First-principles data

Compound  Symmetry  Functional  Crystal density [g/cm^3]  Formation energy with respect to competing phases [meV atom⁻¹]  Cohesive energy E_c [eV/atom]
Cs2PtSb2  Cmcm  r2SCAN+rVV10  6.10  -21  3.26
CsF6InZn  Imma  r2SCAN  4.57  -8  3.90